With r2SCAN+rVV10, we obtain for cubic SnTe (stannous telluride) in Pm-3m, #221 a DOS at EF of 0.70 per eV per atom.
Calculations on Mn2Rh5SnB2 in P4/mbm with r2SCAN yield a DOS at EF of 0.19 per eV per atom.